DFT-PBE gives Nb2Cr2CN (P4mm) (-3% uniaxial strain along [100]) a N(E) within ~0.2 eV of EF of 0.392 states/eV per atom, an E_strained − E_unstrained of 14.66 meV per atom and a σ_uniaxial (tensile > 0) of -14.10 GPa.
DFT-PBE gives Zr6Ir7Ni8Al8 (Fm-3m) a maximum site-projected spin moment of 0.000 μB.
PBE0@PBE predicts that ordered Ge0.5Si0.5O2 (I-4) ((110)-plane biaxial strain: +2.4%) has a computed Eg^dir of 7.473 eV.
PBE0@PBE gives CaMg2PBi (P3m1) a computed Eg^dir of 1.904 eV.
DFT-PBEsol predicts that ThPt5 (P6/mmm) (on the lattice of ThCo5) has an average distance from each atom to its closest neighbor of 2.492 Å and an average distance from the Pt site to the atoms in its nearest-neighbour shell of 2.429 Å.
PBEsol+U predicts that CrF2 (P2_1/c) has a mh* (harmonic average over directions) of 3.479 m₀ and a maximum site-projected spin moment of 3.861 μB. When it is measured, the ordered moment is 4 μB (distorted rutile, for Cr).
DFT-PBEsol predicts that InGa4AlP6 (Cm) ((100)-plane biaxial strain: +1.5%) has an effective mass of electrons of 0.31 m₀.
DFT-PBEsol gives HfNbSi4 (Amm2) a cell volume per atom of 15 Å^3/atom.
DFT-r2SCAN predicts that K2TaNbO6 (P4/mmm) has a bulk elastic modulus of 203 GPa.
HSEsol gives 6H-Ba4Ta2O9 (P6_3/m) ((0001)-plane biaxial strain: -2.4%) a computed energy gap of 5.5 eV.
PET-OMat-S (machine-learned potential) predicts that InGaAlN3 (P3m1) has an elastic stiffness coefficient c44 of 71.98 GPa.
DFT (LDA) predicts that Ti3SnO8 (C2/m) ((001)-plane biaxial strain: +2.4%, cell clamped out of plane) has an average distance from each atom to its closest neighbor of 1.973 Å, a shortest Sn nearest-neighbour distance of 2.061 Å and a longest center-to-vertex distance in the Sn coordination polyhedron of 2.080 Å.